Simulation summary

Task: estimate the r2SCAN result for an O atom (bonded to 1 Ga and 3 Zn; 2.78 Å from the defect) at an O vacancy holding two H (charge 0; as two H on metals; the missing O was bonded to 1 Ga and 3 Zn; nearest metals Ga at 1.8 Å, Zn at 2.1 Å, Zn at 2.2 Å, Zn at 3.1 Å and Zn at 3.2 Å) in Ga-Zn-O in the amorphous phase (Ga:Zn at. ratio 1:2) (remark: not checked against measurements; a learned potential made the glass; includes a lasting rearrangement of the glass; with the core hole its sign may differ).
Answer: O 1s binding energy shift in the initial-state approximation, relative to the O mean in the pristine film 0.40 eV and ΔE_B(O 1s, initial state) with respect to the same site in the defect-free cell -0.03 eV

Q: What does harmonic transition-state theory on RPBE//rev-vdW-DF2 give for Si3H8(ads) → SiH3SiHSiH3(ads) + H(ads) on Si-terminated NbSi2(10-12), CH3O-precovered at 7.8 nm⁻² (1.53 nm² cell) (remark: the surface itself rearranges; an adsorbed state may be short-lived; it may split as it lands; the barrier may be too low, as DFT didn't follow the whole path; the reactant is unbound in this method, so this means little)?
A: The log10 of the forward rate constant in s⁻¹ at 200 °C is -14.4, the log10 of the forward rate constant in s⁻¹ at 300 °C is -9.8 and the log10 of the forward rate constant in s⁻¹ at 400 °C is -6.6.

Task: estimate the HSE06-D3(BJ)//r2SCAN+rVV10 result for the etch step (*Ge)(*GeF)2GeF + HF(g) → (*GeF)2GeF2 + *GeH (HF breaking the Ge-Ge back bond) on (110) surface of germanium with every outermost atom terminated by a single fluorine atom (1.36 nm² cell) (remark: r2SCAN+rVV10 missed its lab check on barriers).
Answer: activation energy E_a with respect to the adsorbed reactant state 1.48 eV, transition state energy E_TS referenced to the free reactants 1.20 eV, reverse activation barrier 0.95 eV and overall E_a (max. rise from any state to a later state) 1.48 eV

Task: estimate the harmonic transition-state theory on RPBE//rev-vdW-DF2 result for the decomposition of CH3CH2OH* to CH3CHOH* + H* over Mo(110) in the presence of coadsorbed cyclopentadienyl (Cp) at 2.3 nm⁻² (1.75 nm² cell) (remark: the reactant is unbound in this method, so this means little).
Answer: log10 of the forward rate constant in s⁻¹ at 200 °C 2.9, log10 of the forward rate constant in s⁻¹ at 300 °C 4.5 and log10 of the forward rate constant in s⁻¹ at 400 °C 5.7

Q: What does r2SCAN give for a defect pair of N replacing O and F replacing O in rhombohedral perovskite lanthanum aluminum oxide (charge 0)?
A: The atoms-in-molecules (AIM) charge of one oxygen atom 4.9 Å from the defect's center is -1.57 e.

Task: estimate the r2SCAN result for a Zn atom (bonded to 5 O; to 4 O without the defect; 2.66 Å from the defect) at interstitial H (charge -1; as a hydroxyl; nearest metals Zn at 2.5 Å, Ga at 2.6 Å, Ga at 2.6 Å, Zn at 2.7 Å and Zn at 2.9 Å) in Ga-Zn-O in the amorphous phase (Ga:Zn at. ratio 1:1) (remark: such values missed their lab check; a learned potential made the glass; metals trap two of the electrons).
Answer: ⁶⁷Zn quadrupolar coupling constant C_Q 19.8 MHz and electric field gradient asymmetry parameter 0.24

Task: estimate the LC-ωPBE-D3(BJ)/SMD//B3LYP-D4 result for H3O⁺-assisted hydrolysis of SiF3–NHBH2 (a cluster mimicking SiBN) at the Si–N bond in water (3 further explicit waters, etchant at 1 mol/L, associative path) (remark: this method missed its lab check; probably too high, as the hydronium must stay beside the bond).
Answer: Gibbs free energy of the reactant complex relative to the separated reactants at 25 °C 37.3 kJ mol⁻¹, ΔG of TS1 for Si-O bond formation at 25 °C with respect to the separate reactants 57.9 kJ mol⁻¹, relative free energy ΔG of the adduct IM1 at 25 °C (separated reactants taken as zero) 54.4 kJ mol⁻¹, G(TS2) − ΣG(isolated reactants) for the Si–O bond-forming step at 25 °C 92.8 kJ mol⁻¹, free energy of intermediate 2 (an adduct) with respect to the isolated reactants at 25 °C 76.7 kJ mol⁻¹ and Gibbs free energy of TS3 (H transfer) relative to the separated reactants at 25 °C 77.1 kJ mol⁻¹

Task: estimate the ωB97M-V with measured sublimation enthalpies result for the reaction WCl5(g) + 5/2 CH3CH2OH(g) → W(s) + 5/2 CH3CHO(g) + 5 HCl(g) (remark: this method missed its lab check).
Answer: reaction enthalpy ΔH at T = 298 K 1.61 eV

Q: What does r2SCAN+rVV10 give for the band of the rock of CH3 bonded to Si (mixed with the motion of the slab's own bonds; the 2nd highest in wavenumber of 3 such; 3 modes per cell) at the reacting site after the step O-H* + SiMe3(NC4H8) → O-SiMe2(NC4H8)* + CH4 on a-SiO2 with 4.1 surface OH sites per nm² (1.5 nm² cell) (remark: such values missed their lab check in r2SCAN+rVV10; one small patch, and a learned potential made the glass; the product may have lower forms)?
A: The intensity-weighted mean harmonic frequency is 748 cm-1 and the harmonic frequency of the deuterated isotopologue (D replacing H) is 605 cm-1.

Task: estimate the r2SCAN+rVV10 result for SiH3(NiPr2)-adsorbed hydroxylated bixbyite In2O3 (111) surface, 3.4 bridging OH groups/nm² (coverage 0.56 per nm², intact) (remark: at best metastable, as a reacted form is lower in r2SCAN+rVV10; a bond of the surface opens).
Answer: d_min(H_ads-In_surf) 1.97 Å, d_min(Si_ads-O_surf) 1.77 Å, maximum change in Si–H bond length upon adsorption 0.093 Å, maximum change in Si–N bond length upon adsorption 0.021 Å and maximum change in C–N bond length upon adsorption 0.013 Å

Task: estimate the r2SCAN result for As-doped CdTe (F-43m, 9.0×10²⁰ cm⁻³, 6.25% of Te sites substituted) (periodic array of neutral dopants, at the undoped r2SCAN+rVV10 lattice, no spin-orbit coupling) (remark: not checked against measurements).
Answer: scattering potential of the dopant for valence band holes (product of cell volume and r.m.s. matrix element, wave vector change 0.68 Å⁻¹, 0.19 eV from the band edge) 95 eV Å³

Q: What does HSE06 give for a defect pair of a vacancy on the In sublattice and O replacing P in zincblende indium(III) phosphide (charge -1, spin 1/2, about Cs symmetry, nucleus: P with 3 In at 2.55 Å, with the most spin)?
A: The integrated spin magnetization in the atom's Voronoi volume is 0.754 electrons, the N_s↑ − N_s↓ in the atom's PAW sphere is 0.021 electrons, the p-orbital spin population in the atom's PAW sphere is 0.372 electrons and the N_d↑ − N_d↓ in the atom's PAW sphere is -0.001 electrons.

Q: What does PBEsol on r2SCAN geometries give for Na diffusion by exchange with a vacancy in RhAl (rhodium aluminide) (#221) (on Al's site, paired with a vacancy of Al, rich limits set by the pure elements or spontaneous vacancies, ignoring other compounds) (remark: the same calculation in r2SCAN missed its lab check; an upper bound; diffusion in real samples may be far faster)?
A: The diffusion activation energy at the equilibrium vacancy concentration under Rh-rich conditions is 2.32 eV and the diffusion activation energy at the equilibrium vacancy concentration under Al-rich conditions is 4.25 eV.

Q: What does binary-encounter-Bethe (BEB) theory on G0W0 levels//ωB97X-D3(BJ) give for gaseous Hf(NMe2)3(OiPr) (name: tris(dimethylamido)(isopropoxo)hafnium) (remark: not checked against measurements)?
A: The total electron impact ionisation cross-section at 50 eV is 40.1 Å², the total electron impact ionisation cross-section at 70 eV is 42.3 Å², the total electron impact ionisation cross-section at 100 eV is 41.1 Å², the total electron impact ionisation cross-section at 200 eV is 32.6 Å², the total electron impact ionisation cross-section at 500 eV is 19.1 Å² and the total electron impact ionisation cross-section at 1000 eV is 11.6 Å².

Task: estimate the r2SCAN+rVV10 result for Si(111), with one OH on each top Si atom, after replacing 2.6 OH per nm² by Cl (1.15 nm² cell).
Answer: Q_Bader (mean, before modification) of surface Si that ends up bonded to 1 added Cl 0.88 e, Q_Bader (mean, after modification) of surface Si bonded to 1 added Cl 0.53 e, mean Si–Si back-bond length before modification, for back bonds that stay intact, surface Si bonded to 1 of the added Cl 2.351 Å and mean Si–Si back-bond length after modification, intact back bonds of surface Si bonded to 1 added Cl 2.344 Å

Task: estimate the harmonic transition-state theory on r2SCAN+rVV10//rev-vdW-DF2 result for the reaction Mo(N(CH3)2)* + H* → Mo* + HN(CH3)2* on Mo/Si-terminated tetragonal MoSi2(110) (remark: the same calculation in rev-vdW-DF2 missed its lab check on barriers; the saddle is only one stage's, and another may be higher; DFT didn't follow the whole path).
Answer: lg(k_f/s⁻¹) at 200 °C, site-normalised, unit coverages 1.8, lg(k_f/s⁻¹) at 300 °C, site-normalised, unit coverages 3.6, lg(k_f/s⁻¹) at 400 °C, site-normalised, unit coverages 4.9 and log10(k_rev/s⁻¹) at 300 °C, per site at unit coverages 9.3